DFT results

- Sr2(CN2)Cl2 [#12], substitutional S impurity at the Cl site, in the growth that favours it most: r2SCAN with HSE06 band edges formation energy with Fermi level in mid gap 1.51 eV
- LuMoO4Br (0 0 1) surface [#2], O termination above Br and Mo, from the bulk band edges: HSE06 ionization energy 8.83 eV
- La4Bi2O (0 0 1) surface [#139], La termination above Bi: r2SCAN+rVV10 surface energy 0.55 J/m²
- Co [Fm-3m], Co migration by the interstitial mechanism, path: the easiest: r2SCAN on a learned potential's paths migration barrier 0.43 eV